Ba₄AlFeNb₂O₁₂ (Amm2), uniaxial strain ∥ [010]: +4.5%
functional: DFT-PBE
cell length a: 8.132 Å
lattice parameter b: 8.445 Å
c: 8.027 Å
mass per unit volume: 6.084 g/cm^3
nearest-neighbor distance averaged over all atoms: 2.140 Å
smallest first-neighbour distance of barium: 2.733 Å

Sn2SiGeO8 (I-4)
functional: DFT-PBEsol
formation energy from the elements: -1.92 eV atom⁻¹